DFT results

Atomic C_ads on the (111) face of cubic Rh [Fm-3m] (C adsorption midway between close-packed steps (type B, triangular microfacet), 1-fold coordinated by terrace Rh, C–C spacing 8.0 Å in the step direction, unreconstructed vicinal (332) with 12.3 Å terraces) was studied in GGA-PBEsol (remark: not checked against measurements; on a coarse k-mesh; may be a saddle), where its energy above its best site in the terrace's middle equals 2.29 eV.